First-principles data

surface reaction N(CH₃)₂_ads → CH₃NCH₂_ads + H_ads on CoSi(100), Co/Si termination
functional: rev-vdW-DF2
carbon-hydrogen distance in the activated complex (bond being broken): 1.67 Å
transition-state imaginary-mode wavenumber with immobile slab atoms, sign dropped: 692 cm-1
transition-state net Bader charge of the adsorbate: -0.57 e
ZPVE correction to the forward barrier height: -0.14 eV

vacant Sn site in freestanding monolayer SnO
functional: HSE06
remark: the defect holds the carrier little better than the perfect sheet does; the same atoms are lower as another defect; an unsure charge correction; such values missed their lab check
charge-state transition level (2+/1+) referenced to the VBM: -0.12 eV
charge-state transition level (2+/1+) under the CBM: 4.11 eV
Fermi-level position of the +2/+1 charge-state transition, with the vacuum level as zero: -6.22 eV

p-OSG (SiCOH) with 2 CH3 per 3 Si (cell composition Si₂₇C₁₈O₄₅H₅₄), reaction Si-O + H2 → Si-H + H-O of one molecule with one Si-O bond, reaction at the bond whose TS lies lowest of those examined
functional: r²SCAN+rVV10
remark: barely checked against measurements; the glass is a bond-switching model; probably about 0.2 eV too low, to judge by coupled cluster on molecules
barrier height from the molecule's lowest-energy configuration adjacent to the bond: 2.42 eV

Sr₇Au₃ in P6₃mc, r²SCAN geometry
functional: HSE06 + Boltzmann transport with a constant mean free path
remark: the same calculation in r2SCAN missed its lab check
ordinary low-field Hall coefficient R_H for B ∥ a at 295 K (negative for electrons): -2.63 ×10⁻¹⁰ m³/C
initial slope dρ_H/dB of the ordinary Hall resistivity at 295 K for B ∥ c (negative if electron-like): 8.84 ×10⁻¹⁰ m³/C
ordinary R_H at 295 K (low-field limit, directional average, negative if electron-like): 1.19 ×10⁻¹⁰ m³/C

near-interface Ga dangling bond with three N back-bonds at Al₂O₃/Al₀.₂₅Ga₀.₇₅N(0001), 0.9 Å into the Al0.25Ga0.75N from interface 1, the Ga face, (0001), of Al0.25Ga0.75N against Al2O3, total charge 0, reaction: Ga• + NH3 → Ga-NH2 + H
functional: RPBE
remark: one path at one site in one model; the released atom ends up bonded, not free; not checked against measurements
apparent activation energy relative to the separated neutral dangling bond and gas-phase NH₃: 3.11 eV
energy change from the isolated neutral dangling bond and gaseous NH₃ to the final state: 2.77 eV

O_i in a-InGaZnO₄, charge -1, with O bonded to Ga at 1.88 Å, Zn at 2.02 Å, In at 2.26 Å
functional: r2SCAN
remark: a learned potential made the glass; a lower form of another sort isn't counted
net atomic charge of that O from Bader analysis: -1.13 e

bare W(110), reaction HfCpCl3 → Hf(C5H5)Cl2* + Cl* (HfCpCl3 = trichloro(cyclopentadienyl)hafnium) at a full inhibitor layer of aniline (bound by aniline → C6H6N* + ½ H2; 2.0 per nm²), 1.48 nm² cell, gas at 10 Pa
functional: transition-state theory on rev-vdW-DF2//r²SCAN+rVV10
remark: not checked against measurements; from a constrained structure, not a true saddle; the product can fall back, so it assumes a further step that takes 1 s; with estimated vibrations
log₁₀ of the net reaction rate per surface site (s⁻¹) at 150 °C, side reactions ignored: -5.0
log₁₀ of the net reaction rate per surface site (s⁻¹) at 250 °C, side reactions ignored: -6.9
log₁₀ of the net reaction rate per surface site (s⁻¹) at 350 °C, side reactions ignored: -8.2

nitrogen-on-oxygen substitutional defect in amorphous indium-gallium-zinc oxide (In:Ga:Zn molar ratio of 2:1:2), charge +1, as N bonded to an O, with O bonded to Zn at 1.92 Å, In at 2.51 Å, and N bonded to Zn at 2.00 Å, In at 2.15 Å, In at 2.29 Å
functional: r2SCAN
remark: a learned potential made the glass
O-N bond length: 1.546 Å
largest harmonic vibrational wavenumber with only the defect atoms free to move: 734 cm-1
net atomic charge of that O from Bader analysis: -0.90 e
net atomic charge of that N from Bader analysis: -0.88 e